Crystal & Space group & Case & Functional & Remark & Result \\
\hline
SnGe3 & No. 156 & neutral V_Ge (next to 1 Ge and 3 Sn), 36-atom cell, Ge-rich & PET-OMat-S (machine-learned potential) & - & formation energy E_f 1.4 eV \\
Ga2TeSe & No. 160 & two-dimensional structure, 1 layer & r2SCAN+D3(BJ) & doubtful & ionisation energy 5.7 eV \\
Sr3Ir2O7 & Ccce & neutral O vacancy (site 1 of 3), 48-atom cell, from the pure elements & r2SCAN+rVV10 & doubtful: it includes the strain energy of another functional's geometry & formation energy E_f 4.2 eV \\
InAlP2 & R3m & (11-20) surface, 8.0 Å film & r2SCAN+rVV10 & doubtful: it includes the strain energy of another functional's geometry & surface energy σ 0.9 J m-2 \\